Simulation summary

thermal AB cycle for Ir ALD on Ir(111) (A: (MeCp)Ir(chd), B: O2), doses: 10 Pa for 2 s then 100 Pa for 10 s, with 5 s purges, chd: 1,3-cyclohexadiene
functional: a mean-field microkinetic model on r2SCAN+rVV10//rev-vdW-DF2 (worse than guessing on published processes)
remark: this model missed its lab check; the model has no sink for the precursor's carbon, so any that stays limits growth; self-limited growth, with solid C favoured
net Ir GPC at 100 °C: 0.30 atoms/nm²